crystal	space group	case	theory	remark	result
Ce₂Pd₂Pb (100)	P4/mbm	7.8 Å thick layer	r2SCAN meta-GGA	-	work function 2.80 eV
ZrNb₄Mn₅	P4/mmm	-	DFT (PBEsol)	-	lowest optical-branch frequency at the BZ center (negative for an imaginary mode) 54.67 cm^-1
Ti₃VO₈	P2/m	point defect S_O (site 4 of 4), 1 of 32 replaced	M06-SX	-	calculated maximum gap around the Fermi energy 2.673 eV; calculated HOMO-LUMO energy gap ΔEHL 2.673 eV; net spin magnetization integrated over the cell 4 μ_B; largest local spin magnetic moment μ_spin 1.056 μ_B
SiBiTe₃	P3̄1m	-	MACE-MPA-0+D3(BJ) (machine-learned potential)	-	bulk elastic modulus 32 GPa
LaBrI₂	-	isolated sheet	HISS	-	calculated maximum gap around the Fermi energy 3.956 eV; calculated HOMO-LUMO energy gap ΔEHL 3.956 eV
Zn5SeTe4	Cm	neutral Te vacancy (site 2 of 4), 30-atom cell	GW (G₀W₀@r2SCAN)	-	calculated maximum gap around the Fermi energy 2.093 eV; calculated HOMO-LUMO energy gap ΔEHL 2.093 eV
BaNiSn₂ (112̄0)	R3̄m	4.3 Å thick layer	DFT (PBEsol)	-	work function 3.45 eV
LaMn₂BSi₂	P4/mmm	point defect V_La×, 24-atom cell, chemical potentials of the pure elements	r2SCAN meta-GGA	doubtful: the result may owe much to the strain of another method's geometry	formation energy E_f 4.15 eV
CuSnSbSe₃ (110)	P2₁/m	10.7 Å thick layer	SevenNet-l3i5 (machine-learned potential)	-	E_surf 0.08 J/m2
Co2ZnAl3	P4/mmm	(101) surface, 5.5 Å film	DFT (PBEsol)	-	mean nearest-neighbour distance 2.393 angstrom; film thickness (nucleus to nucleus) 4.757 angstrom; shortest interatomic distance 2.353 angstrom
ZnGePAs (010)	Cc	7.8 Å thick layer	HSE06 hybrid DFT	-	IP 5.63 eV
MnCoFe₆Pt₂Ni₆	Cm	-	DFT (PBEsol)	-	mean nearest-neighbour (NN) distance of manganese for a coordination number of 12 2.550 angstrom; mean nearest-neighbour (NN) distance of cobalt for a coordination number of 12 2.519 angstrom
Ir₂P₃N	P2₁	-	N12	-	formation energy per atom -0.29 eV atom⁻¹
WMo₂Se₂Te₄	P6̄m2	point defect As_Te (site 2 of 2), 1 of 16 replaced	DFT (PBEsol)	doubtful: the moment doesn't fit the electron count, so bands are partly filled on this k-mesh	calculated maximum gap around the Fermi energy 0.227 eV; calculated HOMO-LUMO energy gap ΔEHL 0.000 eV
ordered Ba₀.₂₅Ca₀.₇₅O	Pm3̄m	-	HSE06 hybrid DFT	-	bulk elastic modulus 98 GPa
BeZnGe2As4	I-4	(100) surface, 8.3 Å film	r2SCAN+D3(BJ)-ATM	-	EA 4.69 eV